First-principles data

Crystal & System & Method & Remark & Result \\
\hline
clean TiN(100) surface & (1,3-cyclohexadiene)(p-cymene)ruthenium adsorbed on a full inhibitor layer of butanethiol (bound by BuSH → C4H9S* + ½ H2; 5.6 per nm²), cell footprint 1.78 nm², gas pressure set to 10 Pa & transition-state theory on rev-vdW-DF2//r²SCAN+rVV10 & not checked against measurements; its electronic state is in doubt; the reference layer relaxed to a lower form; with estimated vibrations & log10 of the equilibrium fractional coverage of the molecular (non-dissociated) precursor state at 250 °C, ignoring its reactions -11.2 \\
pristine Cu(111) & (tert-butylimido)tris(dimethylamido)tantalum adsorbed, cell footprint 1.48 nm², gas pressure set to 10 Pa & transition-state theory on rev-vdW-DF2//r²SCAN+rVV10 & this method missed its lab check on desorption & log10 of the equilibrium fractional coverage of the molecular (non-dissociated) precursor state at 250 °C, ignoring its reactions -5.9 \\
pristine W(110) & MoCl5 adsorbed on a full inhibitor layer of phenol (bound by phenol → C6H5O* + ½ H2; 2.7 per nm²), cell footprint 1.48 nm², gas pressure set to 10 Pa & transition-state theory on rev-vdW-DF2//r²SCAN+rVV10 & not checked against measurements; with estimated vibrations & log10 of the equilibrium fractional coverage of the molecular (non-dissociated) precursor state at 400 °C, ignoring its reactions -2.7 \\
HfO$_{2}$ (amorphous, 6.7 surface F per nm²) & MoCl5 adsorbed on a full inhibitor layer of butanethiol (bound by BuSH + F* → C4H9S* + HF; 4.2 per nm²), less one molecule per cell,, cell footprint 1.19 nm², gas pressure set to 10 Pa & transition-state theory on rev-vdW-DF2//r²SCAN+rVV10 & not checked against measurements; one patch of a glass that a learned potential made; the slab has a lower form; with estimated vibrations & log10 of the equilibrium fractional coverage of the molecular (non-dissociated) precursor state at 400 °C, ignoring its reactions -8.4 \\
Si(100)-(2×1), with one H on each dimer atom, carrying the product of Si-H* + MoO2Cl2 → Si-MoO2Cl* + HCl (with one of its O inserted into a bond of the surface) & H2 adsorbed, 1.18 nm² cell, gas at 10 Pa & transition-state theory on HSE06-D3(BJ)//r²SCAN+rVV10 & not checked against measurements; a structure isn't fully relaxed; the precursor's own reaction is doubtful & log10 of the equilibrium fractional coverage of the molecular (non-dissociated) precursor state at 250 °C, ignoring its reactions -8.6 \\
adsorbate-free (010) face of NiSi (Miller indices referred to the Pnma cell with b shortest) & MoF6 adsorbed, cell footprint 1.13 nm², gas pressure set to 10 Pa & transition-state theory on r²SCAN+rVV10 & not checked against measurements; a lower, reacted state exists; the adsorbed molecule has a nearly broken bond; the slab has a lower form & log10 of the equilibrium fractional coverage of the molecular (non-dissociated) precursor state at 250 °C, ignoring its reactions 0.0 \\
pristine Ir(111) & MoCl5 adsorbed on a full inhibitor layer of aniline (bound by aniline → aniline*; 1.3 per nm²), cell footprint 1.59 nm², gas pressure set to 10 Pa & transition-state theory on r²SCAN+rVV10 & not checked against measurements; with estimated vibrations & log10 of the equilibrium fractional coverage of the molecular (non-dissociated) precursor state at 400 °C, ignoring its reactions 0.0 \\
amorphous Al2O3 with 7.2 OH per nm² & H2 adsorbed on a full inhibitor layer of butyltrihydroxysilane (bound by Si(nBu)(OH)3 + OH* → SiC4H11O3* + H2O; 3.6 per nm²), 1.11 nm² cell, gas at 10 Pa & transition-state theory on HSE06-D3(BJ)//r²SCAN+rVV10 & r2SCAN+rVV10 missed its lab check on layers' densities and losses; one patch of a glass that a learned potential made; the slab has a lower form & log10 of the equilibrium fractional coverage of the molecular (non-dissociated) precursor state at 250 °C, ignoring its reactions -7.6 \\
pristine Mo(110) & dicarbonyl(methylcyclopentadienyl)(nitrosyl)molybdenum adsorbed on a full inhibitor layer of aniline (bound by aniline → C6H6N* + ½ H2; 2.6 per nm²), less one molecule per cell,, cell footprint 1.54 nm², gas pressure set to 10 Pa & transition-state theory on optB88-vdW//r²SCAN+rVV10 & not checked against measurements; the adsorbed molecule has taken so much charge that it has all but reacted; with estimated vibrations & log10 of the equilibrium fractional coverage of the molecular (non-dissociated) precursor state at 250 °C, ignoring its reactions 0.0 \\
amorphous TiO$_{2}$ with 4.1 OH per 100 Å² of surface & TiCl4 adsorbed on a full inhibitor layer of acetylacetone (enol) (bound by Hacac + OH* → C5H7O2* + H2O; 2.0 per nm²), cell footprint 1.46 nm², gas pressure set to 10 Pa & transition-state theory on r²SCAN+rVV10 & not checked against measurements; one patch of a glass that a learned potential made; with estimated vibrations & log10 of the equilibrium fractional coverage of the molecular (non-dissociated) precursor state at 250 °C, ignoring its reactions -2.0 \\
pristine Ru(0001) & methanesulfonic acid adsorbed, cell footprint 1.01 nm², gas pressure set to 10 Pa & transition-state theory on rev-vdW-DF2//r²SCAN+rVV10 & this method missed its lab check on desorption; a lower, reacted state exists & log10 of the equilibrium fractional coverage of the molecular (non-dissociated) precursor state at 250 °C, ignoring its reactions -4.9 \\
amorphous SiO2 with 4.1 OH per nm² & dicarbonyl(cyclopentadienyl)cobalt adsorbed on a full inhibitor layer of bis(dimethylamino)dimethylsilane (bound by SiMe2(NMe2)2 + H* → SiC4H12N* + C2H7N; 2.1 per nm²), 1.45 nm² cell, gas at 10 Pa & transition-state theory on HSE06-D3(BJ)//r²SCAN+rVV10 & not checked against measurements; one patch of a glass that a learned potential made; the slab has a lower form; with estimated vibrations & log10 of the equilibrium fractional coverage of the molecular (non-dissociated) precursor state at 250 °C, ignoring its reactions -7.7 \\
hydroxylated monoclinic ZrO$_{2}$(-111) with 4.5 bridging OH nm⁻² & MoCl5 adsorbed on a full inhibitor layer of ethanol (bound by EtOH + OH* → C2H5O* + H2O; 4.5 per nm²), cell footprint 1.33 nm², gas pressure set to 10 Pa & transition-state theory on optB88-vdW//r²SCAN+rVV10 & not checked against measurements; with estimated vibrations & log10 of the equilibrium fractional coverage of the molecular (non-dissociated) precursor state at 400 °C, ignoring its reactions -7.7 \\
model native oxide of Mo: a-MoO$_{3}$, 4.1 OH nm⁻² & tetrakis(dimethylamido)hafnium adsorbed on a full inhibitor layer of bis(dimethylamino)dimethylsilane (bound by SiMe2(NMe2)2 + H* → SiC4H12N* + C2H7N; 2.0 per nm²), less one molecule per cell,, cell footprint 1.46 nm², gas pressure set to 10 Pa & transition-state theory on r²SCAN+rVV10 & not checked against measurements; one patch of a glass that a learned potential made; with estimated vibrations & log10 of the equilibrium fractional coverage of the molecular (non-dissociated) precursor state at 250 °C, ignoring its reactions 0.0 \\
a-Si$_{3}$N$_{4}$ with 4.3 NH$_{2}$/nm² and 4.3 NH/nm² & bis(ethylcyclopentadienyl)ruthenium adsorbed on a full inhibitor layer of 1,2-ethanedithiol (bound by ethanedithiol + NH2* → C2H5S2* + NH3; 3.4 per nm²), cell footprint 1.16 nm², gas pressure set to 10 Pa & transition-state theory on HSE06-D3(BJ)//r²SCAN+rVV10 & not checked against measurements; crowded by its periodic images; one patch of a glass that a learned potential made; the reference layer relaxed to a lower form; the slab has a lower form; with estimated vibrations & log10 of the equilibrium fractional coverage of the molecular (non-dissociated) precursor state at 250 °C, ignoring its reactions -7.4 \\
a-Ta$_{2}$O$_{5}$:OH (4.7 per nm²) with O-Mo(C$_{6}$H$_{6}$)(C$_{6}$H$_{6}$·H)* from the O-H* + Mo(C$_{6}$H$_{6}$)$_{2}$ step & H2 adsorbed, cell footprint 1.27 nm², gas pressure set to 10 Pa & transition-state theory on rev-vdW-DF2//r²SCAN+rVV10 & not checked against measurements; one patch of a glass that a learned potential made; the slab has a lower form & log10 of the equilibrium fractional coverage of the molecular (non-dissociated) precursor state at 250 °C, ignoring its reactions -7.5 \\
Cu2O(100) with 5.6 bridging OH per nm² (a model of copper's native oxide), carrying the product of O-H* + Mo(NtBu)2(NMe2)2 → O-Mo(NtBu)2(NMe2)* + HNMe2 & H2 adsorbed, cell footprint 1.43 nm², gas pressure set to 10 Pa & transition-state theory on optB88-vdW//r²SCAN+rVV10 & not checked against measurements & log10 of the equilibrium fractional coverage of the molecular (non-dissociated) precursor state at 250 °C, ignoring its reactions -7.7 \\
hydroxylated wurtzite ZnO(0001), with 5.6 bridging OH per nm² & tetrakis(dimethylamido)hafnium adsorbed on a full inhibitor layer of aniline (bound by aniline + OH* → C6H6N* + H2O; 4.9 per nm²), less one molecule per cell,, 1.44 nm² cell, gas at 10 Pa & transition-state theory on HSE06-D3(BJ)//r²SCAN+rVV10 & not checked against measurements; the polar slab has an unscreened field; with estimated vibrations & log10 of the equilibrium fractional coverage of the molecular (non-dissociated) precursor state at 250 °C, ignoring its reactions -8.8 \\
model native oxide of W: a-WO$_{3}$, 4.1 OH nm⁻² & tetrakis(dimethylamido)hafnium adsorbed on a full inhibitor layer of 3-hexyne (bound by hexyne + H* → C6H11*; 2.7 per nm²), less one molecule per cell,, cell footprint 1.46 nm², gas pressure set to 10 Pa & transition-state theory on r²SCAN+rVV10 & not checked against measurements; one patch of a glass that a learned potential made; with estimated vibrations & log10 of the equilibrium fractional coverage of the molecular (non-dissociated) precursor state at 250 °C, ignoring its reactions -6.8 \\